Formula, System, Functional, Result
aqueous-phase [Cu(C4H2O4)(H2O)3], "square pyramidal, doublet, ligand bound by 2 carboxyl O; ligand, in any protonation state: maleate", ωB97M-V/SMD//B3LYP-D4 with no outer waters, Cu IAO atomic charge 1.43 e; intrinsic atomic orbital charge on the maleate ligand -1.65 e; average intrinsic atomic orbital (IAO) charge per coordinated water molecule 0.07 e; maximum hydrogen IAO charge 0.439 e; unpaired spin population on the Cu atom 0.75
aqueous [Cu(C2O4)(OH)]²⁻, "linear, singlet, ligand bound by 1 carboxyl O; ligand, in any protonation state: oxalate", ωB97M-V/SMD//B3LYP-D4 with no outer waters, Cu IAO atomic charge 0.66 e; intrinsic atomic orbital charge on the oxalate ligand -1.84 e; IAO fragment charge of the hydroxido ligand -0.82 e; maximum hydrogen IAO charge 0.368 e
Cu(CH5N)(H2O)5²⁺ (aq), "octahedral, doublet, ligand bound by 1 amine N; ligand, in any protonation state: methylamine", ωB97M-V/SMD//B3LYP-D4 with no outer waters, Cu IAO atomic charge 1.43 e; intrinsic atomic orbital charge on the methylamine ligand 0.20 e; average intrinsic atomic orbital (IAO) charge per coordinated water molecule 0.07 e; maximum hydrogen IAO charge 0.439 e; unpaired spin population on the Cu atom 0.76
monocation [Cu(H2PO4)(H2O)5]⁺ in water solution, "octahedral, doublet, ligand bound by 1 phosphoryl O, protonated at phosphoryl O ×2; ligand, in any protonation state: phosphate", ωB97M-V/SMD//B3LYP-D4 with no outer waters, Cu IAO atomic charge 1.46 e; sum of IAO partial charges over the atoms of the H2PO4 ligand -0.74 e; average intrinsic atomic orbital (IAO) charge per coordinated water molecule 0.06 e; maximum hydrogen IAO charge 0.440 e; unpaired spin population on the Cu atom 0.80
[Cu(C5H7NO4)(H2O)]− in water, "distorted T-shaped, singlet, ligand bound by 1 amine N and 1 carboxyl O; ligand, in any protonation state: L-glutamate", ωB97M-V/SMD//B3LYP-D4 with no outer waters, Cu IAO atomic charge 0.72 e; intrinsic atomic orbital charge on the L-glutamate ligand -1.73 e; IAO fragment charge of coordinated H2O 0.02 e; maximum hydrogen IAO charge 0.429 e
monocation [Cu(CH4N2S)(H2O)3]⁺ in water solution, "distorted tetrahedral, singlet, ligand bound by 1 S; ligand, in any protonation state: thiourea", ωB97M-V/SMD//B3LYP-D4 with no outer waters, Cu IAO atomic charge 0.68 e; intrinsic atomic orbital charge on the thiourea ligand 0.14 e; average intrinsic atomic orbital (IAO) charge per coordinated water molecule 0.06 e; maximum hydrogen IAO charge 0.430 e
aqueous [Cu(C2H3N3)(H2O)5]²⁺, "octahedral, doublet, ligand bound by 1 ring N, protonated at ring N; ligand, in any protonation state: 1,2,4-triazole", ωB97M-V/SMD//B3LYP-D4 with no outer waters, "Cu IAO atomic charge 1.44 e; intrinsic atomic orbital charge on the 1,2,4-triazole ligand 0.22 e; average intrinsic atomic orbital (IAO) charge per coordinated water molecule 0.07 e; maximum hydrogen IAO charge 0.441 e; unpaired spin population on the Cu atom 0.78"
aqueous-phase [Cu(C2H7NO)(OH)], "linear, singlet, ligand bound by 1 amine N, protonated at alcohol O; ligand, in any protonation state: ethanolamine", ωB97M-V/SMD//B3LYP-D4 with no outer waters, Cu IAO atomic charge 0.66 e; intrinsic atomic orbital charge on the ethanolamine ligand 0.16 e; IAO fragment charge of the hydroxido ligand -0.82 e; maximum hydrogen IAO charge 0.410 e
aqueous-phase [Cu(C4H5NO4)(H2O)3], "octahedral, doublet, ligand bound by 1 amine N and 2 carboxyl O; ligand, in any protonation state: iminodiacetate", ωB97M-V/SMD//B3LYP-D4 with no outer waters, Cu IAO atomic charge 1.38 e; intrinsic atomic orbital charge on the iminodiacetate ligand -1.54 e; average intrinsic atomic orbital (IAO) charge per coordinated water molecule 0.05 e; maximum hydrogen IAO charge 0.438 e; unpaired spin population on the Cu atom 0.72
aqueous [Cu(CN)2(H2O)2]⁻, "roughly seesaw, singlet, ligand bound by 2 C; ligand, in any protonation state: cyanide", ωB97M-V/SMD//B3LYP-D4 with no outer waters, Cu IAO atomic charge 0.61 e; average IAO charge per CN ligand -0.83 e; average intrinsic atomic orbital (IAO) charge per coordinated water molecule 0.03 e; maximum hydrogen IAO charge 0.416 e
aqueous [Cu(C2H4NO2)2]⁻, "distorted T-shaped, singlet, ligand bound by 2 amine N and 1 carboxyl O; ligand, in any protonation state: glycinate", ωB97M-V/SMD//B3LYP-D4 with no outer waters, Cu IAO atomic charge 0.67 e; mean intrinsic atomic orbital charge per glycinate ligand -0.83 e; maximum hydrogen IAO charge 0.333 e
aqueous-phase [Cu(C2H6O7P2)(H2O)3], "square pyramidal, doublet, ligand bound by 2 phosphoryl O, protonated at alcohol O and phosphoryl O ×2; ligand, in any protonation state: 1-hydroxyethane-1,1-diphosphonate", ωB97M-V/SMD//B3LYP-D4 with no outer waters, "Cu IAO atomic charge 1.45 e; intrinsic atomic orbital charge on the 1-hydroxyethane-1,1-diphosphonate ligand -1.64 e; average intrinsic atomic orbital (IAO) charge per coordinated water molecule 0.06 e; maximum hydrogen IAO charge 0.442 e; unpaired spin population on the Cu atom 0.77"
monocation [CuBr(H2O)4]⁺ in water solution, "square pyramidal, doublet", ωB97M-V/SMD//B3LYP-D4 with no outer waters, Cu IAO atomic charge 1.37 e; IAO atomic charge of the bromine ligand -0.71 e; average intrinsic atomic orbital (IAO) charge per coordinated water molecule 0.08 e; maximum hydrogen IAO charge 0.444 e; unpaired spin population on the Cu atom 0.73
aqueous [Cu(C3H6NO2)(H2O)4]⁺, "octahedral, doublet, ligand bound by 1 amine N and 1 carboxyl O; ligand, in any protonation state: β-alaninate", ωB97M-V/SMD//B3LYP-D4 with no outer waters, Cu IAO atomic charge 1.39 e; intrinsic atomic orbital charge on the β-alaninate ligand -0.65 e; average intrinsic atomic orbital (IAO) charge per coordinated water molecule 0.06 e; maximum hydrogen IAO charge 0.436 e; unpaired spin population on the Cu atom 0.74
Cu(C4H13N3)(H2O)2²⁺ (aq), "square pyramidal, doublet, ligand bound by 3 amine N; ligand, in any protonation state: diethylenetriamine", ωB97M-V/SMD//B3LYP-D4 with no outer waters, Cu IAO atomic charge 1.32 e; intrinsic atomic orbital charge on the diethylenetriamine ligand 0.54 e; average intrinsic atomic orbital (IAO) charge per coordinated water molecule 0.07 e; maximum hydrogen IAO charge 0.438 e; unpaired spin population on the Cu atom 0.67
aqueous-phase [Cu(C2HO4)(H2O)2], "roughly seesaw, singlet, ligand bound by 2 carboxyl O, protonated at carboxyl O; ligand, in any protonation state: oxalate", ωB97M-V/SMD//B3LYP-D4 with no outer waters, Cu IAO atomic charge 0.74 e; intrinsic atomic orbital charge on the oxalate ligand -0.87 e; average intrinsic atomic orbital (IAO) charge per coordinated water molecule 0.06 e; maximum hydrogen IAO charge 0.438 e
monocation [Cu(C3H3NS)(H2O)3]⁺ in water solution, "distorted tetrahedral, singlet, ligand bound by 1 ring N; ligand, in any protonation state: thiazole", ωB97M-V/SMD//B3LYP-D4 with no outer waters, Cu IAO atomic charge 0.74 e; intrinsic atomic orbital charge on the thiazole ligand 0.10 e; average intrinsic atomic orbital (IAO) charge per coordinated water molecule 0.05 e; maximum hydrogen IAO charge 0.428 e
monocation [Cu(C6H4NO2)(H2O)4]⁺ in water solution, "octahedral, doublet, ligand bound by 1 carboxyl O and 1 ring N; ligand, in any protonation state: picolinate", ωB97M-V/SMD//B3LYP-D4 with no outer waters, Cu IAO atomic charge 1.42 e; intrinsic atomic orbital charge on the picolinate ligand -0.68 e; average intrinsic atomic orbital (IAO) charge per coordinated water molecule 0.07 e; maximum hydrogen IAO charge 0.439 e; unpaired spin population on the Cu atom 0.75